formula	space group	system	functional	remark	result
α-Si3N4	-	S-for-N substitution, 6c site, 3-fold coordinated by silicon, average site–Si distance 1.73 Å	r²SCAN	this charge state isn't settled	μ_S in the PAW sphere at defect charge state q = -2 0.09 Bohr magnetons
rutile MgF2	P42/mnm	S on F's site	r²SCAN	-	μ_S in the PAW sphere at defect charge state q = +4 0.48 Bohr magnetons; μ_S in the PAW sphere at defect charge state q = +2 0.49 Bohr magnetons; μ_S in the PAW sphere at defect charge state q = 0 0.55 Bohr magnetons